DFT results

1. Si₂H₂Cl₄ (space group P2₁/c), +1% uniaxial strain along [001]: MS-PBEl (remark: doubtful) average electron effective mass 2.02 m0
2. MnNi₆Sn (space group P4/mmm): PBEsol volume 11.6 Å³ per atom
3. SiGe (space group P4̄m2), +1.5% biaxial strain in the (100) plane, other dimensions held: B3LYP calculated energy gap 1.56 eV; vs measured: Si0.5Ge0.5 (alloy, amorphous): optical gap 1.43 eV (film, hydrogenated a-Si,Ge:H, about 50 at.% Ge, magnetron sputtered, Tauc plot)
4. ZrMo₂Si₃C₆ (space group P3m1): r2SCAN volume 12.1 Å³ per atom
5. TaW6Ti (space group P4/mmm): PET-OMat-S (machine-learned potential) lowest optical phonon frequency at Γ (imaginary shown as negative) 124.0 cm⁻¹
6. MnPd₈ (space group I4/mmm), -1.5% biaxial strain in the (110) plane: r2SCAN volume 14.8 Å³ per atom
7. Ag₂CdZn₃Ga₂S₈ (space group P1), at 6 GPa: LDA average electron effective mass 0.16 m0
8. SnZn₂SeS₂ (space group C2/m), on the lattice of SnNi2SeS2: r2SCAN mean NN distance 2.390 angstrom, average distance from the Zn site to its first coordination shell 2.404 angstrom
9. CeYAg₄In₂ (space group P4/mmm): r2SCAN spin polarisation near the Fermi level 59.63 %
10. LiTiSn₂O₆ (space group I4/m): LDA (remark: doubtful: it includes the strain energy of another functional's geometry) E_form -2.06 eV atom⁻¹
11. C₂₈H₂₂O₂S₄ (space group P2₁/c), at 4 GPa: DD-r2SCANH calculated energy gap 1.73 eV
12. TiNb₄ (space group I4/m), at 6 GPa: PBEsol volume 16.7 Å³ per atom
13. Pt₈Li (space group I4/mmm), on the lattice of Pt8Cu: MACE-MPA-0 (machine-learned potential) B_0 209 GPa
14. KNaPuCl₆ (space group Cm), +3% biaxial strain in the (001) plane, other dimensions held: MACE-MPA-0 (machine-learned potential) strain energy per atom 2.213 meV/atom, average in-plane stress (σ_xx + σ_yy)/2 (tensile > 0) 0.322 GPa
15. FePd₂Se₂ (space group Ibam), -0.8% uniaxial strain along [010]: PBEsol total magnetic moment per atom 0.00 μ_B/atom
16. TaZn₇ (space group Fm3̄m), -1.5% uniaxial strain along [111]: PBEsol volume 14.4 Å³ per atom